DFT results

arsenic vacancy (V_As) in the vicinity of the HfO2/GaAs(110) interface, IF 1, upper (110) GaAs face against HfO2, depth 3.1 Å in GaAs, NN: 4 Ga by r2SCAN (remark: one site in one model; a metastable level in HSE06; the defect moves or rebonds away from this site; the same calculation in HSE06 missed its lab check) => thermodynamic charge transition level ε(+1/0) referenced to the GaAs valence band maximum 0.52 eV, thermodynamic charge transition level ε(0/-1) referenced to the GaAs valence band maximum 0.18 eV
Ga_As near the interface of Al2O3 on GaAs(001) with As termination, 3.4 Å into the GaAs from interface 2, the lower As-terminated (001) face of GaAs against Al2O3, at a site bonded to 4 Ga by r2SCAN (remark: one site in one model; not converged with the cell's size; the same calculation in HSE06 missed its lab check) => thermodynamic charge transition level ε(0/-1) referenced to the GaAs valence band maximum 0.25 eV